Q: What does r2SCAN+rVV10 give for Mn2CrI6 (space group C2/m, No. 12) (+1% equibiaxial strain in (001), other strain components zero)?
A: The max. atomic spin moment m_s is 4.487 μ_B, the total energy per atom referenced to zero strain is 1.293 meV per atom and the half-trace of the in-plane stress tensor (compression negative) is 0.664 GPa.

Q: What does WC give for perovskite KNiF3 (space group Pm-3m) (+1.5% biaxial strain in the (001) plane)?
A: The max. atomic spin moment m_s is 1.565 μ_B.
As measured, unstrained KNiF3 (cubic, Pm-3m) has an ordered moment of 2.2 μB (for Ni, 4.2 K).

Task: estimate the r2SCAN+rVV10 result for NiCs2F5 (space group P4/mmm, No. 123).
Answer: max. atomic spin moment m_s 0.835 μ_B

Task: estimate the HSEsol result for FeSc2CaO6 (space group R-3, No. 148).
Answer: max. atomic spin moment m_s 2.034 μ_B

Q: What does LDA give for Mn2GeI6 (space group C2/m)?
A: The max. atomic spin moment m_s is 4.289 μ_B.

Task: estimate the SCAN+rVV10 result for Ta2VScO8 (space group P2, No. 3) (under biaxial strain of -3% in the (001) plane).
Answer: max. atomic spin moment m_s 1.814 μ_B

Task: estimate the LDA result for alpha-O (-1% axial strain in the [010] direction).
Answer: max. atomic spin moment m_s 1.000 μ_B

Task: estimate the PBEsol result for an ultrathin sheet of CoCl2.
Answer: max. atomic spin moment m_s 2.430 μ_B